Formula & System & Method & Remark & Result \\
\hline
Cl on Se's site in free-standing monolayer InSe & - & DFT-HSE06 & a carrier spreads over the cell; such sites, shapes and spins missed their lab check & total spin magnetization for charge state 0 1 μB; nearest-neighbor Cl–In distance in charge state 0 2.72 Å; net atomic charge of Cl from Bader analysis, charge state 0 -0.67 e \\
interstitial H near the interface of amorphous Al2O3 on amorphous InGa3Zn2O8 & 0.1 Å into the amorphous InGa3Zn2O8 from interface 2, bonded to 1 O at charge +1, bonded to 1 Ga + 1 In at charge -1 & DFT-HSE06 & one site in one model & total spin magnetic moment (q = -1) 0.00 μB; shortest bond length of the H atom, to Ga, charge state -1 1.692 Å; IAO partial charge on H (charge state -1) -0.23 e \\
In substituting for Se in free-standing monolayer 2H-MoSe$_2$ & - & DFT-HSE06 & such sites, shapes and spins missed their lab check & total spin magnetization for charge state +1 0.0 μB; nearest-neighbor In–Mo distance in charge state +1 3.59 Å; net atomic charge of In from Bader analysis, charge state +1 0.59 e; nearest-neighbor In–Mo distance in charge state 0 3.38 Å; net atomic charge of In from Bader analysis, charge state 0 0.51 e; total spin magnetization for charge state -1 2 μB \\
C_i near the SiO$_2$/4H-SiC interface, polar (0001) and (000-1) faces & 6.8 Å deep in the 4H-SiC from interface 1, Si face (0001) in contact with SiO$_2$, bonds to 1 C + 2 Si in charge state +2, to 1 C + 3 Si in charge state -2 & DFT-HSE06 & one site in one model & total spin magnetic moment (q = -2) 0.00 μB; d$_{min}$ of the C atom (bond to C, q = -2) 1.47 Å; IAO partial charge on C (charge state -2) -0.90 e \\
V_O near the a-SiO$_2$/a-InGaZnO$_4$ interface & site with 1 Ga, 1 In and 1 Zn neighbors in amorphous InGaZnO$_4$, 3.1 Å away from interface 2 & DFT-HSE06 & one site in one model & total spin magnetic moment (q = +1) 1 μB; shortest Zn–In separation across the vacancy, charge state +1 2.92 Å; largest local magnetic moment by Hirshfeld analysis, on In, charge state +1 0.36 μB \\
V_O + N near the interface of a-Al$_2$O$_3$ on a-InGaZnO$_4$ & in the amorphous Al$_2$O$_3$, 1.4 Å away from interface 2 & DFT-HSE06 & one site in one model & total spin magnetic moment (q = +3) 0.00 μB; shortest bond length of the N atom, to O, charge state +3 1.432 Å; IAO partial charge on N (charge state +3) -0.20 e \\
one additional Ca atom in an amorphous SiOₓ network with x = 1.5 & net charge 0, mean of per-cell minimum-energy sites & DFT-r2SCAN & the glass is a bond-switching model; charge or spin leaves the guest in some cells & spin moment of the whole cell (N↑ − N↓) 0 μB \\
extra H atom at an interstitial site near the amorphous HfO$_2$/amorphous InGa$_3$Zn$_2$O$_8$ interface & site in a-InGa$_3$Zn$_2$O$_8$ at 1.4 Å from interface no. 1, bound to 1 O in the +1 state and to 1 In plus 1 Zn in the -1 state & DFT-HSE06 & one site in one model & total spin magnetic moment (q = -1) 0.00 μB; shortest bond length of the H atom, to Zn, charge state -1 1.767 Å; IAO partial charge on H (charge state -1) -0.35 e \\
free-standing hexagonal BN monolayer with one N atom replaced by Ni & - & DFT-HSE06 & such sites, shapes and spins missed their lab check & total spin magnetization for charge state -1 0.0 μB; nearest-neighbor Ni–B distance in charge state -1 1.90 Å; net atomic charge of Ni from Bader analysis, charge state -1 -0.70 e \\
interstitial H near the monoclinic HfO$_2$(001)/amorphous SiO$_2$ interface & within amorphous SiO$_2$, 1.6 Å off interface 1, attached to 1 O in charge state q = +1, to 1 Si in charge state q = -1 & DFT-HSE06 & one site in one model; the H stays a proton, with its electrons on the stack's own atoms & total spin magnetic moment (q = 0) 1 μB; shortest bond length of the H atom, to O, charge state 0 0.973 Å; IAO partial charge on H (charge state 0) 0.34 e; largest local magnetic moment by Hirshfeld analysis, on Si, charge state 0 0.56 μB \\
one O2 molecule on free-standing monolayer 1H-WSe2 with two Se vacancies, one in each face and as close as they can be & physisorbed & rev-vdW-DF2 on r2SCAN+rVV10 geometries & the molecule can also react with the sheet & magnetic moment from the integrated net spin density 2 μB \\
W_In-H complex near the amorphous Al$_2$O$_3$/bixbyite In$_2$O$_3$(001) interface & 3.7 Å deep in bixbyite-phase In$_2$O$_3$, relative to interface 1 & DFT-HSE06 & one site in one model & total spin magnetic moment (q = +1) 1 μB; largest local magnetic moment by Hirshfeld analysis, on W, charge state +1 0.80 μB \\
V_O + 2 F near the a-HfO$_2$/a-In$_3$GaZn$_2$O$_8$ interface & in the amorphous In$_3$GaZn$_2$O$_8$, 6.4 Å away from interface 1 & DFT-HSE06 & one site in one model & total spin magnetic moment (q = 0) 0.00 μB \\
an O vacancy near the interface of Al2O3 on Al0.25Ga0.75N(0001) & 2.7 Å into the amorphous Al2O3 from interface 1, the Ga face, (0001), of Al0.25Ga0.75N against Al2O3, at a site bonded to 4 Al & DFT-HSE06 & one site in one model & total spin magnetic moment (q = 0) 0.00 μB; smallest Al-Al interatomic distance across the vacant site (charge state 0) 2.46 Å \\
near-interface H interstitial in Si$_3$N$_4$/Si(001) & within amorphous Si$_3$N$_4$, 4.3 Å off interface 2, attached to 1 N in charge state q = +1, to 1 Si in charge state q = -1 & DFT-HSE06 & one site in one model & total spin magnetic moment (q = -1) 0.00 μB; shortest bond length of the H atom, to Si, charge state -1 1.432 Å; IAO partial charge on H (charge state -1) -0.14 e \\
extra H atom at an interstitial site near the amorphous ZrO$_2$/amorphous Al$_2$O$_3$ interface & within amorphous Al$_2$O$_3$, 2.7 Å off interface 1, attached to 1 O in charge state q = +1, to 1 Al in charge state q = -1 & DFT-HSE06 & one site in one model & total spin magnetic moment (q = +1) 0.00 μB; shortest bond length of the H atom, to O, charge state +1 1.015 Å; IAO partial charge on H (charge state +1) 0.38 e \\